{"formula": "B19 AuCd", "sg": "Pmma", "xc": "r2SCAN", "remark": "not checked against measurements", "λ": 0.488, "λ_tr along the a axis": 0.499, "λ_tr along the b axis": 0.562, "transport electron-phonon coupling constant λ_tr along c": 0.530, "logarithmic mean phonon energy, ω_log [meV]": 5.92}
{"formula": "AlB2-type ScB2", "sg": "P6/mmm, hexagonal", "xc": "PBEsol", "remark": "not checked against measurements", "λ": 0.297, "λ_tr along the a axis": 0.337, "transport electron-phonon coupling constant λ_tr along c": 0.344, "logarithmic mean phonon energy, ω_log [meV]": 54.6}
{"formula": "Ti2PbC MAX phase", "xc": "RPBE", "remark": "not checked against measurements", "λ": 0.338, "λ_tr along the a axis": 0.377, "transport electron-phonon coupling constant λ_tr along c": 0.391, "logarithmic mean phonon energy, ω_log [meV]": 24.4}
{"formula": "hexagonal RhB", "xc": "r2SCAN", "remark": "not checked against measurements", "λ": 0.161, "λ_tr along the a axis": 0.180, "transport electron-phonon coupling constant λ_tr along c": 0.155, "logarithmic mean phonon energy, ω_log [meV]": 24.4}
{"formula": "CsCl-type OsAl", "xc": "PBEsol", "remark": "not checked against measurements", "λ": 0.435, "λ_tr": 0.418, "logarithmic mean phonon energy, ω_log [meV]": 14.5}
{"formula": "D022 TaPd3", "sg": "I4/mmm", "xc": "PBEsol", "remark": "not checked against measurements", "λ": 0.170, "λ_tr along the a axis": 0.174, "transport electron-phonon coupling constant λ_tr along c": 0.172, "logarithmic mean phonon energy, ω_log [meV]": 16.0}
{"formula": "B2 PdIn", "xc": "r²SCAN+SOC", "remark": "not checked against measurements", "λ": 0.496, "λ_tr": 0.628, "logarithmic mean phonon energy, ω_log [meV]": 8.48}
{"formula": "C49 HfSi2", "sg": "Cmcm", "xc": "r2SCAN", "remark": "not checked against measurements", "λ": 0.253, "λ_tr along the a axis": 0.252, "λ_tr along the b axis": 0.253, "transport electron-phonon coupling constant λ_tr along c": 0.246, "logarithmic mean phonon energy, ω_log [meV]": 23.9}
{"formula": "AuCu3-type YIn3", "xc": "r²SCAN+SOC", "remark": "not checked against measurements", "λ": 0.544, "λ_tr": 0.547, "logarithmic mean phonon energy, ω_log [meV]": 11.1}
{"formula": "Cu3Sn", "sg": "P63/mmc", "xc": "r²SCAN+SOC", "remark": "not checked against measurements", "λ": 0.313, "λ_tr along the a axis": 0.364, "transport electron-phonon coupling constant λ_tr along c": 0.305, "logarithmic mean phonon energy, ω_log [meV]": 11.2}
{"formula": "MgCu2 Laves phase", "xc": "PBEsol", "remark": "not checked against measurements", "λ": 0.239, "λ_tr": 0.226, "logarithmic mean phonon energy, ω_log [meV]": 16.9}
{"formula": "ZrGa2-type Al2Ti", "case": "in the setting with a < b", "xc": "PBEsol", "remark": "not checked against measurements", "λ": 0.190, "λ_tr along the a axis": 0.214, "λ_tr along the b axis": 0.206, "transport electron-phonon coupling constant λ_tr along c": 0.209, "logarithmic mean phonon energy, ω_log [meV]": 27.6}
{"formula": "half-Heusler NiZnSb", "xc": "r2SCAN", "remark": "not checked against measurements", "λ": 0.320, "λ_tr": 0.315, "logarithmic mean phonon energy, ω_log [meV]": 14.3}
{"formula": "L12 Mg3In", "xc": "r²SCAN+SOC", "remark": "not checked against measurements", "λ": 0.374, "λ_tr": 0.333, "logarithmic mean phonon energy, ω_log [meV]": 13.4}
{"formula": "CaAg", "sg": "Cmcm, orthorhombic", "xc": "RPBE", "remark": "not checked against measurements", "λ": 0.221, "λ_tr along the a axis": 0.214, "λ_tr along the b axis": 0.206, "transport electron-phonon coupling constant λ_tr along c": 0.195, "logarithmic mean phonon energy, ω_log [meV]": 9.30}
{"formula": "δ-Ni2Si", "xc": "r2SCAN", "remark": "not checked against measurements", "λ": 0.316, "λ_tr along the a axis": 0.333, "λ_tr along the b axis": 0.328, "transport electron-phonon coupling constant λ_tr along c": 0.342, "logarithmic mean phonon energy, ω_log [meV]": 17.7}
{"formula": "Ta3B2", "sg": "P4/mbm, tetragonal", "xc": "RPBE", "remark": "not checked against measurements", "λ": 0.207, "λ_tr along the a axis": 0.215, "transport electron-phonon coupling constant λ_tr along c": 0.207, "logarithmic mean phonon energy, ω_log [meV]": 25.5}
{"formula": "α-Ti", "sg": "P63/mmc", "xc": "PBEsol", "remark": "not checked against measurements; the lattice has imaginary phonons at 295 K in one or more functionals", "λ": 0.608, "λ_tr along the a axis": 0.689, "transport electron-phonon coupling constant λ_tr along c": 0.732, "logarithmic mean phonon energy, ω_log [meV]": 14.7, "experimental value": "electron–phonon coupling constant = 0.38 (empirical, from tunnelling, Tc and specific heat)"}
{"formula": "CaNi2Ge2", "sg": "I4/mmm, tetragonal", "xc": "r2SCAN", "remark": "not checked against measurements", "λ": 0.437, "λ_tr along the a axis": 0.525, "transport electron-phonon coupling constant λ_tr along c": 0.408, "logarithmic mean phonon energy, ω_log [meV]": 13.1}
{"formula": "MgNiGe", "sg": "Pnma, orthorhombic", "xc": "r2SCAN", "remark": "not checked against measurements", "λ": 0.348, "λ_tr along the a axis": 0.346, "λ_tr along the b axis": 0.354, "transport electron-phonon coupling constant λ_tr along c": 0.310, "logarithmic mean phonon energy, ω_log [meV]": 14.8}
{"formula": "Pt2CuIn", "sg": "P4/mmm, tetragonal", "xc": "PBEsol", "remark": "not checked against measurements", "λ": 0.152, "λ_tr along the a axis": 0.157, "transport electron-phonon coupling constant λ_tr along c": 0.175, "logarithmic mean phonon energy, ω_log [meV]": 11.1}
{"formula": "B2 MgAu", "sg": "Pm-3m", "xc": "r²SCAN+SOC", "remark": "not checked against measurements", "λ": 0.450, "λ_tr": 0.506, "logarithmic mean phonon energy, ω_log [meV]": 7.51}
{"formula": "CaZn2Al2", "sg": "I4/mmm, tetragonal", "xc": "RPBE", "remark": "not checked against measurements", "λ": 0.340, "λ_tr along the a axis": 0.314, "transport electron-phonon coupling constant λ_tr along c": 0.350, "logarithmic mean phonon energy, ω_log [meV]": 17.6}
{"formula": "CaZn5", "sg": "P6/mmm, hexagonal", "xc": "RPBE", "remark": "not checked against measurements", "λ": 0.530, "λ_tr along the a axis": 0.519, "transport electron-phonon coupling constant λ_tr along c": 0.457, "logarithmic mean phonon energy, ω_log [meV]": 10.7}
{"formula": "WAlB MAB phase", "xc": "r2SCAN", "remark": "not checked against measurements", "λ": 0.252, "λ_tr along the a axis": 0.252, "λ_tr along the b axis": 0.271, "transport electron-phonon coupling constant λ_tr along c": 0.246, "logarithmic mean phonon energy, ω_log [meV]": 24.6}
{"formula": "D022 NbPd3", "xc": "PBEsol", "remark": "not checked against measurements", "λ": 0.233, "λ_tr along the a axis": 0.229, "transport electron-phonon coupling constant λ_tr along c": 0.221, "logarithmic mean phonon energy, ω_log [meV]": 17.7}
{"formula": "ZrAu3", "sg": "Pmmn", "case": "with the a axis shorter than b", "xc": "RPBE", "remark": "not checked against measurements", "λ": 0.445, "λ_tr along the a axis": 0.445, "λ_tr along the b axis": 0.493, "transport electron-phonon coupling constant λ_tr along c": 0.477, "logarithmic mean phonon energy, ω_log [meV]": 9.08}
{"formula": "D022 Al3Nb", "sg": "I4/mmm, tetragonal", "case": "TiAl3 prototype, Pearson symbol tI8", "xc": "r2SCAN", "remark": "not checked against measurements", "λ": 0.0809, "λ_tr along the a axis": 0.0772, "transport electron-phonon coupling constant λ_tr along c": 0.0923, "logarithmic mean phonon energy, ω_log [meV]": 31.9}
{"formula": "AlB2-type VB2", "sg": "P6/mmm", "xc": "r2SCAN", "remark": "not checked against measurements", "λ": 0.315, "λ_tr along the a axis": 0.402, "transport electron-phonon coupling constant λ_tr along c": 0.393, "logarithmic mean phonon energy, ω_log [meV]": 43.6}
{"formula": "FeB-type TiSi", "sg": "Pnma", "xc": "r2SCAN", "remark": "not checked against measurements", "λ": 0.120, "λ_tr along the a axis": 0.120, "λ_tr along the b axis": 0.124, "transport electron-phonon coupling constant λ_tr along c": 0.119, "logarithmic mean phonon energy, ω_log [meV]": 30.1}
{"formula": "LuRh3B2", "sg": "P6/mmm, hexagonal", "xc": "r²SCAN+SOC", "remark": "not checked against measurements", "λ": 0.862, "λ_tr along the a axis": 0.761, "transport electron-phonon coupling constant λ_tr along c": 1.07, "logarithmic mean phonon energy, ω_log [meV]": 11.0}
{"formula": "SrPd5", "sg": "P6/mmm", "xc": "r2SCAN", "remark": "not checked against measurements", "λ": 0.368, "λ_tr along the a axis": 0.367, "transport electron-phonon coupling constant λ_tr along c": 0.431, "logarithmic mean phonon energy, ω_log [meV]": 10.7}